BaInP (#62), Se dopant on a P site (SeP), substituted fraction x = 1/8; HSE06 (remark: doubtful: it includes the strain energy of another functional's geometry); ΔE_sub -0.67 eV
Pd9AgZn2 (#123), neutral Pd monovacancy (VPd) (site 2 of 4), simulation box of 48 atoms; PBEsol; density of states within about 0.4 eV of the Fermi energy 0.854 states/eV per atom
haydeeite (MgH6Cu3O6Cl2), neutral Cl self-interstitial (Cl_i), 36-site supercell, all Δμ = 0 relative to the elemental phases; r²SCAN (remark: doubtful); ΔE_f 0.66 eV
HfSSe, sheet; PBEsol; hole effective mass (harmonic mean over directions) 0.196 mₑ
Au6Ag (#123), Pt dopant on an Au site (PtAu) (12-fold site), substituted fraction x = 1/24; optB86b-vdW; density of states within about 0.4 eV of the Fermi energy 0.287 states/eV per atom
TaWMoSi6 (I4mm), (110) surface, 6.8 Å film; r²SCAN; calculated band gap 0.00 eV
MnPtSe2S2 (#10); r2SCAN+rVV10 (remark: not the ground state); average distance d_avg from Se to the 3 nearest atoms 2.498 Å; average distance d_avg from S to the 3 nearest atoms 2.377 Å
VRhSb (#216), neutral Rh monovacancy (v_Rh), 24-site supercell, all Δμ = 0 relative to the elemental phases; AM05 (remark: doubtful: it includes the strain energy of another functional's geometry); ΔE_f 2.04 eV
Sc2Te (I4/mmm); r2SCAN+SOC; density of states within about 0.4 eV of the Fermi energy 0.852 states/eV per atom
Sc4Ni4GaSi3 (P2/m); r2SCAN+rVV10 (remark: doubtful: it includes the strain energy of another functional's geometry); mixing enthalpy with respect to Imma ScNiGa and Imma ScNiSi 4.043 meV/atom
Fe3Ga2 (#166), (11-20)-oriented surface, 8.1 Å thick; PBEsol; nearest-neighbor distance averaged over all atoms 2.405 Å; geometric slab thickness excluding atomic radii 6.406 Å; shortest interatomic distance d_min 2.362 Å
La2Pt3Zn2 (P21/m), Li substituting for Zn, 1 in 8; r²SCAN; density of states within about 0.4 eV of the Fermi energy 0.473 states/eV per atom
Y5Ge3 (#193), Sc dopant on an Y site (ScY) (8-fold site), substituted fraction x = 1/20; LDA; density of states within about 0.4 eV of the Fermi energy 0.690 states/eV per atom
KGeTe3 (#2), Sr dopant on a K site (SrK), substituted fraction x = 1/6; PBEsol; ΔE_sub -0.96 eV
Rb2TiBr4I2 (#12), (110)-oriented surface, 12.4 Å thick; HSE06; CBM depth below vacuum 4.15 eV
Ge2SnTe4 (#12), (110)-oriented surface, 11.6 Å thick; r²SCAN; surface energy per unit area 0.17 J m⁻²
zinc-blende boron arsenide, (110)-oriented surface, 6.8 Å thick; LAK; CBM depth below vacuum 4.65 eV
CaZr5N6, (010) slab, ~15 Å slab cut parallel to {110} of the cubic parent structure, with C occupying the outermost N sites; HSE06; density of states within about 0.2 eV of the Fermi energy 0.304 states/eV per atom
CdAlAsSe (#160), (11-20)-oriented surface, 4.1 Å thick; PET-OMAD-S (machine-learned potential); surface energy per unit area 0.45 J m⁻²
SrRuTeO6 (P312), F substituting for O, 1 in 18; PBEsol; total magnetic moment per cell 5 μB; maximum atom-resolved spin moment 1.086 μB
CaC2-type yttrium dicarbide, W dopant on an Y site (WY), substituted fraction x = 1/16; MS1 (remark: doubtful: it includes the strain energy of another functional's geometry); ΔE_sub 5.03 eV
Sr2CdTeO6 (#12), neutral O monovacancy (VO) (3-fold site), 30-site supercell, all Δμ = 0 relative to the elemental phases; HSE06 (remark: doubtful: it includes the strain energy of another functional's geometry); ΔE_f 3.29 eV
SnPt3S4Se4 (P-3m1), Te substituting for S (site 1 of 2), 1 in 16; r2SCAN+D3(BJ); calculated maximum bandgap in the neighbourhood of the Fermi energy 0.552 eV; calculated electronic gap between occupied and empty levels 0.552 eV
YSc3In2N6 (#6), Pb dopant on an In site (PbIn) (site 2 of 2), substituted fraction x = 1/4; PBEsol; ΔE_sub 2.55 eV